crystal, system, theory, remark, result
amorphous In-Ga oxide (In:Ga = 3:1), "O atom (bonded to 4 In; 1.86 Å from the defect) at an O vacancy (charge +2; the missing O was bonded to 3 In and 1 Ga; nearest metals In at 2.0 Å, In at 2.0 Å, Ga at 2.2 Å, In at 2.6 Å and Ga at 3.7 Å)", HSE06 on r2SCAN geometries, such values missed their lab check; a learned potential made the glass, nuclear quadrupole coupling constant C_Q of ¹⁷O 2.33 MHz
amorphous In-Ga mixed oxide with a molar In-to-Ga ratio of 1:2, "O atom (bonded to 1 In and 3 Ga; 2.56 Å from the defect) at interstitial H (charge -1; as H on metal; nearest metals Ga at 1.7 Å, In at 1.9 Å, Ga at 3.0 Å, Ga at 3.3 Å and In at 3.3 Å)", r2SCAN, such values missed their lab check; a learned potential made the glass; usually not the lowest form at this charge, nuclear quadrupole coupling constant C_Q of ¹⁷O 1.28 MHz; asymmetry parameter η of the electric field gradient tensor 0.87
amorphous Ga-Zn mixed oxide with a molar Ga-to-Zn ratio of 5:1, "O atom (bonded to 3 Ga at 1.88 to 1.96 Å), defect-free quenched configuration #5", r2SCAN with semicore states, such values missed their lab check; a learned potential made the glass, nuclear quadrupole coupling constant C_Q of ¹⁷O 5.86 MHz
amorphous In-Ga mixed oxide with a molar In-to-Ga ratio of 1:5, "O atom (bonded to 3 Ga; 2.59 Å from the defect) at an O vacancy holding one H (charge -1; as H on metal; the missing O was bonded to 1 In and 2 Ga; nearest metals Ga at 1.7 Å, In at 1.9 Å, Ga at 2.1 Å, Ga at 3.1 Å and Ga at 3.6 Å)", r2SCAN, "such values missed their lab check; a learned potential made the glass; metals trap two of the electrons, and in HSE06 such forms are almost never as stable as charge +1", nuclear quadrupole coupling constant C_Q of ¹⁷O 5.12 MHz; asymmetry parameter η of the electric field gradient tensor 0.51
amorphous In-Ga-Zn oxide (In:Ga:Zn = 2:3:1), "O atom (bonded to 2 In and 2 Ga; 3.51 Å from the defect) at interstitial H (charge +1; as a hydroxyl; nearest metals Ga at 2.4 Å, Ga at 2.5 Å, Ga at 2.6 Å, In at 2.8 Å and Zn at 2.8 Å)", r2SCAN, such values missed their lab check; a learned potential made the glass, nuclear quadrupole coupling constant C_Q of ¹⁷O 2.11 MHz; asymmetry parameter η of the electric field gradient tensor 0.59
amorphous Ga-Zn mixed oxide with a molar Ga-to-Zn ratio of 1:5, "O atom (neighbours Ga at 1.88 Å (which has 4 O), Zn at 1.93 Å (4 O), Zn at 2.09 Å (4 O), Zn at 2.10 Å (4 O); 1.54 Å from the defect) at an O vacancy (charge +2; the missing O was bonded to 1 Ga and 3 Zn; nearest metals Zn at 1.8 Å, Zn at 2.1 Å, Zn at 2.3 Å, Ga at 2.5 Å and Zn at 3.2 Å)", HSE06 on r2SCAN geometries, such values missed their lab check; a learned potential made the glass, nuclear quadrupole coupling constant C_Q of ¹⁷O -3.20 MHz; asymmetry parameter η of the electric field gradient tensor 0.27
Ga2O3 in the amorphous phase, "O atom (bonded to 3 Ga; 3.78 Å from the defect) at an O vacancy (charge 0; the missing O was bonded to 3 Ga; nearest metals Ga at 1.4 Å, Ga at 1.5 Å, Ga at 2.3 Å, Ga at 3.3 Å and Ga at 3.3 Å)", r2SCAN, such values missed their lab check; a learned potential made the glass, nuclear quadrupole coupling constant C_Q of ¹⁷O 4.60 MHz; asymmetry parameter η of the electric field gradient tensor 0.53
amorphous In-Zn oxide (In:Zn = 5:1), "O atom (bonded to 1 In and 2 Zn; 3.14 Å from the defect) at an O vacancy with one H 3.4 Å away (charge -1; as H on metal; the missing O was bonded to 3 In and 1 Zn; the metals nearest to the vacant site are In at 1.7 Å, In at 2.0 Å, In at 2.4 Å, In at 2.5 Å and Zn at 3.7 Å)", HSE06 on r2SCAN geometries, "such values missed their lab check; a learned potential made the glass; the structure isn't a minimum in HSE06; it may ionize in a larger cell; metals trap two of the electrons, and in HSE06 such forms are almost never as stable as charge +1", nuclear quadrupole coupling constant C_Q of ¹⁷O 4.10 MHz
amorphous In-Ga mixed oxide with a molar In-to-Ga ratio of 2:1, "O atom (bonded to 3 In; to 4 In without the defect; 3.84 Å from the defect) at an O vacancy (charge +2; the missing O was bonded to 4 In; nearest metals In at 2.2 Å, In at 2.3 Å, In at 2.3 Å, In at 2.5 Å and In at 3.6 Å)", HSE06 on r2SCAN geometries, such values missed their lab check; a learned potential made the glass, nuclear quadrupole coupling constant C_Q of ¹⁷O -4.48 MHz
"In-Ga-Zn oxide (amorphous, 1:4:1 metal atomic ratio)", "O atom (bonded to 1 In and 3 Ga; 3.22 Å from the defect) at interstitial H (charge -1; as a hydroxyl; nearest metals Ga at 2.5 Å, Ga at 2.5 Å, Ga at 2.7 Å, Ga at 2.9 Å and Zn at 2.9 Å)", LAK on r2SCAN geometries, "such values missed their lab check; a learned potential made the glass; metals trap two of the electrons, and in HSE06 such forms are almost never as stable as charge +1; includes a lasting rearrangement of the glass", nuclear quadrupole coupling constant C_Q of ¹⁷O 3.32 MHz
amorphous Ga-Zn mixed oxide with a molar Ga-to-Zn ratio of 1:2, "O atom (bonded to 1 Ga and 3 Zn; to 1 Ga and 2 Zn without the defect; 2.79 Å from the defect) at interstitial H (charge -1; as a hydroxyl; nearest metals Zn at 2.2 Å, Zn at 2.4 Å, Zn at 2.5 Å, Zn at 2.6 Å and Zn at 2.7 Å)", LAK on r2SCAN geometries, "such values missed their lab check; a learned potential made the glass; metals trap two of the electrons, and in HSE06 such forms are almost never as stable as charge +1; includes a lasting rearrangement of the glass", nuclear quadrupole coupling constant C_Q of ¹⁷O -3.11 MHz
"In-Ga-Zn oxide (amorphous, 3:2:1 metal atomic ratio)", "O atom (neighbours In at 2.02 Å (which has 4 O), In at 2.07 Å (5 O), In at 2.19 Å (5 O); 2.58 Å from the defect) at an O vacancy (charge +2; the missing O was bonded to 4 In; nearest metals In at 2.3 Å, In at 2.5 Å, In at 2.6 Å, In at 2.9 Å and In at 3.2 Å)", HSE06 on r2SCAN geometries, such values missed their lab check; a learned potential made the glass, nuclear quadrupole coupling constant C_Q of ¹⁷O 6.38 MHz; asymmetry parameter η of the electric field gradient tensor 0.35
amorphous In-Ga mixed oxide with a molar In-to-Ga ratio of 1:1, "O atom (bonded to 1 In and 2 Ga at 1.89 to 2.17 Å), defect-free quenched configuration #8", LAK on r2SCAN geometries, "such values missed their lab check; a learned potential made the glass; the sign means little, as η is near 1", nuclear quadrupole coupling constant C_Q of ¹⁷O -4.16 MHz
InGaZnO4 in the amorphous phase, "O atom (bonded to 2 In and 1 Ga; 3.69 Å from the defect) at an O vacancy with one H 4.2 Å away (charge -1; as H on metal; the missing O was bonded to 2 In, 1 Ga and 1 Zn; the metals nearest to the vacant site are In at 1.6 Å, In at 2.0 Å, Zn at 2.2 Å, Ga at 3.3 Å and Ga at 3.4 Å)", HSE06 on r2SCAN geometries, "such values missed their lab check; a learned potential made the glass; metals trap two of the electrons, and in HSE06 such forms are almost never as stable as charge +1; the sign means little, as η is near 1", nuclear quadrupole coupling constant C_Q of ¹⁷O -3.87 MHz